Calculations on an O atom (neighbours In at 2.03 Å (which has 6 O), In at 2.05 Å (6 O), In at 2.10 Å (6 O)) in non-crystalline In–Ga–Zn oxide with [In]:[Ga]:[Zn] = 3:1:1 (quenched sample no. 8, free of defects, convolved with a 1 eV broadening function, energies calibrated on the observed peak of ZnO) with LAK with a full core hole on r2SCAN geometries (remark: such values missed their lab check; a learned potential made the glass) yield an O K-edge XANES onset energy at σ = 0.25 Mb of 531.44 eV, a center of mass of the O K-edge XAS spectrum between 528 and 548 eV of 538.53 eV, a 1st peak energy in O K-XANES (of 4 peaks) of 532.9 eV, a position of the 2nd of 4 oxygen K-edge absorption peaks of 535.0 eV, an energy of the 3rd of 4 peaks in the O K-edge XAS spectrum of 538.1 eV and an O K-edge XANES peak energy (peak 4 of 4) of 540.5 eV.
Calculations on an O atom (neighbours Ga at 1.81 Å (which has 4 O), Ga at 1.86 Å (5 O), In at 2.38 Å (6 O)) in non-crystalline In–Ga–Zn oxide with [In]:[Ga]:[Zn] = 1:4:1 (quenched sample no. 8, free of defects, convolved with a 1 eV broadening function, energies calibrated on the observed peak of ZnO) with r2SCAN with a full core hole (remark: such values missed their lab check; a learned potential made the glass) yield an O K-edge XANES onset energy at σ = 0.25 Mb of 532.29 eV, a center of mass of the O K-edge XAS spectrum between 528 and 548 eV of 538.52 eV and a X-ray energy at which the O K-edge absorption has its only peak of 533.8 eV.
Calculations on an O atom (neighbours Ga at 1.86 Å (which has 4 O), Ga at 1.91 Å (4 O), Ga at 2.06 Å (5 O); 1.6 Å from the defect) at an O vacancy (charge +2; the missing O was bonded to 2 Ga and 1 Zn; nearest metals Ga at 2.0 Å, Ga at 2.1 Å, Zn at 2.5 Å, Ga at 3.6 Å and Zn at 3.7 Å) in amorphous gallium-zinc oxide (5:1 Ga:Zn) (broadened by 1 eV, energy scale aligned to the experimental peak of ZnO) with r2SCAN with half a core hole (remark: such values missed their lab check; a learned potential made the glass) yield an O K-edge XANES onset energy at σ = 0.25 Mb of 532.57 eV, a center of mass of the O K-edge XAS spectrum between 528 and 548 eV of 538.92 eV, a 1st peak energy in O K-XANES (of 4 peaks) of 534.8 eV, a position of the 2nd of 4 oxygen K-edge absorption peaks of 538.8 eV, an energy of the 3rd of 4 peaks in the O K-edge XAS spectrum of 540.4 eV and an O K-edge XANES peak energy (peak 4 of 4) of 545.5 eV.
With r2SCAN with a full core hole, we obtain for an O atom (neighbours Ga at 1.89 Å (which has 4 O), Ga at 1.93 Å (4 O), In at 2.30 Å (6 O), In at 2.32 Å (5 O)) in amorphous indium-gallium oxide (3:1 In:Ga) (quenched sample no. 6, free of defects, convolved with a 1 eV broadening function, energies calibrated on the observed peak of ZnO) (remark: such values missed their lab check; a learned potential made the glass) an O K-edge XANES onset energy at σ = 0.25 Mb of 532.96 eV, a center of mass of the O K-edge XAS spectrum between 528 and 548 eV of 538.28 eV, a 1st peak energy in O K-XANES (of 3 peaks) of 534.9 eV, a position of the 2nd of 3 oxygen K-edge absorption peaks of 536.9 eV and an energy of the 3rd of 3 peaks in the O K-edge XAS spectrum of 546.3 eV.